## Bi2CuCoO6 in C2/m
r2SCAN+U+rVV10 results
density: 8.02 g cm⁻³
E_hull (compound itself excluded from the hull): 40 meV atom⁻¹

## HfNbO4 in I4_1md
DFT (PBEsol) results
density: 7.65 g cm⁻³
total density of states (TDOS) at E_F: 0.35 per eV per atom